monoclinic K2SrZn2S4(010) (C2/m, #12), slab thickness = 8.0 Å
functional: vdW-DF3-opt1
ionization potential: 4.48 eV

tetragonal MgZnSe2(110) (I-42d, #122), slab thickness = 8.2 Å
functional: HSE06
ionization potential: 6.65 eV

cubic CdZrF6(001) (Fm-3m, #225), slab thickness = 4.2 Å
functional: r2SCAN+rVV10
ionization potential: 9.53 eV

tetragonal Rb2KTcO4(100) (I-4, #82), slab thickness = 15.8 Å
functional: WC
ionization potential: 2.49 eV

KLi2LuSb2 (P-3m1), (11-20) surface, 9.2 Å film
functional: PBEsol
ionization potential: 3.36 eV

orthorhombic BaSnS3(001) (Pnma, #62), slab thickness = 7.3 Å
functional: PBEsol
ionization potential: 4.67 eV

rhombohedral MgVN2(11-20) (R-3m, #166), slab thickness = 8.7 Å
functional: HSE06
ionization potential: 3.65 eV

rhombohedral Bi2Te3 (R-3m, #166), freestanding sheet, 3-layer slab
functional: rev-vdW-DF2
ionization potential: 5.19 eV
measured: Bi2Te3 (R-3m): ionisation energy = 5.3 eV (photoemission threshold)

orthorhombic Cs2IrOCl5(001) (Cmcm, #63), slab thickness = 17.3 Å
functional: HSE06
ionization potential: 7.22 eV

Na3LaCl6 (R-3), (11-20) surface, 14.0 Å film
functional: HLE17
ionization potential: 8.34 eV

tetragonal In5PAs2Sb2(100) (I-4m2, #119), slab thickness = 4.4 Å
functional: PBEsol
ionization potential: 4.70 eV

trigonal Ac2SiBr2 (P-3m1, #164), freestanding sheet, 1L
functional: r2SCAN+D3(BJ)
ionization potential: 4.74 eV

trirutile Cr2TeO6(001), slab thickness = 18.3 Å
functional: HSE03
ionization potential: 8.21 eV

Mn2Ag2AlS6, film with its surfaces parallel to the (010) planes, about 10 Å thick, orientation given in the ordered crystal's axes, with selenium in place of the outermost sulfur
functional: HSE06
remark: doubtful: the cells may be in different spin or electronic states, so their differences needn't come from the stated change
ionization potential: 6.26 eV

MgLuAlO4 (R3m), (11-20) surface, 8.4 Å film
functional: r2SCAN+D3(BJ)
ionization potential: 5.54 eV

InGa3Te2Se2 (Cm), sheet, 2 layers
functional: r2SCAN
remark: doubtful
ionization potential: 5.55 eV

orthorhombic BaCu2S2(001) (Pnma, #62), slab thickness = 20.4 Å
functional: LDA
ionization potential: 2.81 eV

trigonal Na2ThF6(11-20) (P-31m, #162), slab thickness = 11.3 Å
functional: r2SCAN-L
ionization potential: 7.82 eV

tetragonal TiS(110) (I41md, #109), slab thickness = 11.3 Å
functional: PBEsol
ionization potential: 3.24 eV

trigonal LiBaAlF6(11-20) (P312, #149), slab thickness = 7.7 Å
functional: PBEsol
ionization potential: 7.77 eV

orthorhombic Ga3Al2P4Sb(100) (Imm2, #44), slab thickness = 7.9 Å
functional: TASK
ionization potential: 4.95 eV

ZnSe (R3m), (11-20) surface, 4.0 Å film
functional: PBEsol
ionization potential: 5.96 eV
measured: ZnSe (F-43m): ionisation energy = 6.7 eV (approximate value)

orthorhombic InNiO3(001) (Pnma, #62), slab thickness = 5.1 Å
functional: HSE06
ionization potential: 7.19 eV

orthorhombic Sr2PdO3(010) (Immm, #71), slab thickness = 8.0 Å
functional: r2SCAN
ionization potential: 3.39 eV

monoclinic K2HSBr(010) (P21/m, #11), slab thickness = 9.6 Å
functional: HSE06
ionization potential: 5.58 eV

cubic CsBH4(001) (F-43m, #216), slab thickness = 7.2 Å
functional: r2SCAN
ionization potential: 6.70 eV

tetragonal AcOBr(100) (P4/nmm, #129), slab thickness = 10.7 Å
functional: PBEsol
ionization potential: 5.31 eV

orthorhombic CdZn4S5(010) (Imm2, #44), slab thickness = 9.6 Å
functional: PBEsol
ionization potential: 5.93 eV

Na4InBr5 (I4/m), (100) surface, 4.8 Å film
functional: r2SCAN
ionization potential: 4.65 eV

cubic AgAt(110) (F-43m, #216), slab thickness = 14.1 Å
functional: optB86b-vdW
remark: doubtful: the cells may differ in a second way, such as a distortion that only some of them made, so their differences needn't come from the stated change
ionization potential: 5.62 eV

tetragonal BaCdAsF(100) (P4/nmm, #129), slab thickness = 8.8 Å
functional: PBEsol
ionization potential: 3.56 eV

Ga4NP3 (P3m1), (11-20) surface, 5.5 Å film
functional: HSE06
ionization potential: 6.04 eV